Simulation summary

At the r2SCAN meta-GGA level, orthorhombic LaB2O4F (Pbca) shows a mean Bader basin volume (La) of 17.5 Å³, a mean Bader basin volume (B) of 1.6 Å³, a mean Bader basin volume (O) of 15.3 Å³ and a mean Bader basin volume (F) of 13.9 Å³.